Crystal  Symmetry  Case  Method  Quadrupole coupling eQVzz/h of ¹⁴N [MHz]  Net spin on the atom (in its Voronoi cell) [electrons]
aluminium nitride (AlN)  -  Au_{Al}, charge 0, spin 1, about C1 symmetry, nucleus: N with 3 Al at 1.87 to 1.88 Å and 1 Au at 2.17 Å, 2.17 Å from the atom with the most spin  r2SCAN on HSE06 geometries  3.71  0.354
boron nitride (BN)  F-43m  C_{B}–C_{N} complex, charge +1, spin 1/2, about Cs symmetry, nucleus: N with 4 B at 1.55 to 1.59 Å, 2.52 Å from the atom with the most spin, mean of 2 alike  r2SCAN on HSE06 geometries  0.33  0.052